Computed values

| Formula | System | Method | Remark | Most stable charge state from the valence-band maximum to the conduction-band minimum of bixbyite In2O3 [e] |
|---|---|---|---|---|
| In-site Al complexed with added H near the boundary between amorphous Al2O3 and the (001) face of bixbyite In2O3 | 6.6 Å deep in bixbyite-phase In2O3, relative to interface 1 | r2SCAN | one site in one model; shallow levels aren't counted | 1 |